Simulation summary

With DFT-r2SCAN, we obtain for Ta6V7 (10-11) (#166) (slab thickness = 4.3 Å) a work function of 4.1 eV.
With HSE12s+SOC, we obtain for Mg2Au3Ag4 (100) (#12) (slab thickness = 8.7 Å) a work function of 3.9 eV.
With DFT-r2SCAN, we obtain for a neutral B-on-Se antisite in a sheet of BSe (36-atom cell) (remark: doubtful) a work function of 5.8 eV.
Calculations on the (010) surface of Fe3Pt2Ni (C2/m) (7.9 Å film) with DFT-PBEsol yield a work function of 4.6 eV.